Simulation summary

Crystal & Space group & System & Functional & Result \\
\hline
SnSiC2 & R3m & Bi substituting for Sn, 1 in 7 & PBEsol & DOS near E$_{F}$ (about ±0.4 eV) 0.141 states/eV per atom \\
AgTeF$_{6}$ & P$\bar{3}$1c & - & SOGGA & DOS near E$_{F}$ (about ±0.4 eV) 0.192 states/eV per atom \\
Ti$_{4}$Co$_{7}$Ge$_{6}$ & Im$\bar{3}$m & lithium replacing titanium, substitution level 1/8 & HSEsol & DOS near E$_{F}$ (about ±0.4 eV) 0.273 states/eV per atom \\
paramontroseite vanadium dioxide & - & chlorine replacing oxygen (site 1 of 2), substitution level 1/16 & HSE06 & DOS near E$_{F}$ (about ±0.4 eV) 0.023 states/eV per atom; near-E$_{F}$ spin polarization 99.86 %; net spin magnetisation per cell 9 μ_B; maximum spin magnetic moment on a single atom 1.515 μ_B \\
trinickel silicide & Pm$\bar{3}$m & beryllium replacing nickel, substitution level 1/24 & HISS+SOC & DOS near E$_{F}$ (about ±0.4 eV) 0.212 states/eV per atom \\
W3Ag & Pm-3m & neutral Ag-on-W antisite, 32-atom cell & PBEsol & DOS near E$_{F}$ (about ±0.4 eV) 0.595 states/eV per atom \\
Ag$_{3}$Cu$_{2}$Al$_{3}$ & R3m & - & rMS-RPBEl & DOS near E$_{F}$ (about ±0.4 eV) 0.274 states/eV per atom \\
Pd7Au6Sn3 & P4/mmm & neutral Sn-on-Au antisite (site 3 of 3), 32-atom cell & PBEsol & DOS near E$_{F}$ (about ±0.4 eV) 0.358 states/eV per atom \\